Simulation summary

The recoil ejection of Cu from the surface of (100)-oriented copper with 3.9 × 10¹⁴ chlorine atoms/cm² added to its bare surface (kick along the outward normal to the Cu atom, which has 8 Cu-Cu and 1 Cu-Cl bonds to the surface and lies 1.69 Å below the highest atom, 1.01 nm² cell at 0 K, one trajectory after a recoil of 5.417 eV) was studied in r²SCAN molecular dynamics, where its max. Cu restoring force equals 2.16 eV/Å, its displacement of Cu along the outward surface normal at the maximum restoring force equals 1.01 Å, its emission angle with respect to the normal at the moment the copper escapes the surface equals 35 deg, its E_∥ of Cu as it clears the surface equals 0.12 eV, its total kinetic energy of the slab atoms at the moment the Cu comes clear equals 0.42 eV and its maximum displacement magnitude among slab atoms when the Cu recoil has just cleared the surface equals 0.49 Å.